DFT results

With DFT (LDA), we obtain for V<sub>2</sub>KBr<sub>3</sub>Cl<sub>3</sub> (Cm, #8) a N(E) within ~0.4 eV of E<sub>F</sub> of 0.694 states/eV per atom, a near-E<sub>F</sub> spin polarization of 100 % and a largest local magnetic moment (spin contribution) of 2.344 μ_B.
Calculations on ordered Li<sub>3</sub>Ta<sub>0.5</sub>Nb<sub>0.5</sub>O<sub>4</sub> (Pm, #6) with DFT (LDA) (remark: doubtful: it includes the strain energy of another functional's geometry) yield a formation energy per atom of -2.70 eV/atom.
With DFT-PBEsol, we obtain for the (11-20) PdBaAs surface (P-6m2, #187) (6.5-Å-thick slab) a N(E) within ~0.2 eV of E<sub>F</sub> of 1.065 states/eV per atom.
Calculations on a neutral Au vacancy (V<sub>Au</sub>) in AuPdPtMg (Pmmm, #47) (calculated in a cell of 32 atoms) with MGGAC yield a N(E) within ~0.4 eV of E<sub>F</sub> of 0.472 states/eV per atom.
With DFT-PBEsol, we obtain for Ga<sub>3</sub>Fe<sub>7</sub> (C2/m, #12) a N(E) within ~0.2 eV of E<sub>F</sub> of 0.628 states/eV per atom, a near-E<sub>F</sub> spin polarization of -39.09 %, a G<sub>VRH</sub> of 64.85 GPa, an E<sub>Hill</sub> of 174.0 GPa, a largest local magnetic moment (spin contribution) of 2.323 μ_B and a Poisson's ratio (Voigt–Reuss–Hill average) of 0.341.
Calculations on a (010)-oriented film of Ga<sub>2</sub>CoMg (~7 Å thick, indexed on the ordered crystal's axes, outermost Ga replaced by Sn) with DFT-PBEsol yield a N(E) within ~0.2 eV of E<sub>F</sub> of 0.685 states/eV per atom.
Calculations on the (110) PdLa<sub>3</sub> surface (Cmcm, #63) (3.7-Å-thick slab) with PET-OMat-S (machine-learned potential) yield a surface energy γ of 0.87 J/m^2.
Calculations on Cr on the Cu site (Cr<sub>Cu</sub>) in stannite-type SnCdCu<sub>2</sub>Te<sub>4</sub> (substitution level 1/8) with DFT-PBEsol yield a lattice parameter a of 6.225 Å, a c of 12.32 Å, an average of the 4 shortest interatomic distances from the doping site of 2.663 Å and a volume change per atom of 1.350 %.
Calculations on neutral interstitial Hf (Hf<sub>i</sub>) in PtHf<sub>3</sub>Se<sub>8</sub> (P-3m1, #164) (calculated in a cell of 36 atoms) with r2SCAN+D3(BJ) yield a largest displacement of a host atom of 0.079 Å.
Calculations on orthorhombic calcium titanate with DFT (LDA) (remark: doubtful: it includes the strain energy of another functional's geometry) yield a formation energy per atom of -3.52 eV/atom. Measurements on it find a formation enthalpy of -397 kcal/mol (perovskite, 298 K).
Calculations on a sheet of Sn3Ge2S2Se8 (Cm) (1 layer) with HSE06+D3 yield a cleavage energy of 0.22 J/m^2.
Calculations on S substituting for N (4-fold site) in Li3H3N2 (Pm) (1 in 8) with mBJ (remark: doubtful) yield a net spin magnetic moment per cell of 1 μ_B.
Calculations on Y2PdGe (P21/m) with BLYP (remark: doubtful: it includes the strain energy of another functional's geometry) yield a formation energy per atom of -0.93 eV/atom.
Calculations on La<sub>4</sub>Si<sub>3</sub> (I-43d, #220) with PET-MAD-S 1.6 (machine-learned potential) yield a B<sub>0</sub> of 60 GPa.
Calculations on the (010) NiPt<sub>3</sub>Co<sub>4</sub> surface (Immm, #71) (3.7-Å-thick slab) with DFT (r2SCAN) yield a net spin moment of 1.37 μ_B/atom.
With BEEF-vdW, we obtain for a neutral Br-on-Ge antisite defect (Br<sub>Ge</sub>) in Cs<sub>2</sub>GeBr<sub>6</sub> (Fm-3m, #225) (calculated in a cell of 36 atoms) a net spin magnetic moment per cell of 0.999 μ_B and a largest local magnetic moment (spin contribution) of 0.287 μ_B.